Crystal; Space group; Theory; Rigidity modulus [GPa]; Tensile modulus [GPa]
HfCo2Al5; I4/mmm; DFT (r2SCAN); 101; 242